near-interface Sc_Hf in an a-HfO2/a-InGaZn4O7 stack, 0.7 Å from interface 1 in a-HfO2, coordinated by 5 O | r²SCAN (remark: one site in one model; involves a charge at which the stack's own anions bond to each other; the same calculation in HSE06 missed its lab check) | transition level above valence band of amorphous InGaZn4O7 (+1/-1) 0.58 eV
near-interface N_O in an a-Al2O3/a-InGaZn4O7 stack, 0.0 Å deep in the a-Al2O3 layer measured from interface 1, bonded to 2 Al and 2 Zn | HISS (remark: one site in one model; a metastable level in HSE06; includes a wider rearrangement of the stack; the same calculation in HSE06 missed its lab check) | transition level above valence band of amorphous InGaZn4O7 (+2/-1) 2.10 eV